Computed values

PET-OMat-S (machine-learned potential) gives W2Ru5Al (Amm2) a volume of 14.4 Å3/atom. DFT-PBEsol predicts that intermetallic PtFeCo6 (Cmmm) has a volume of 11.2 Å3/atom.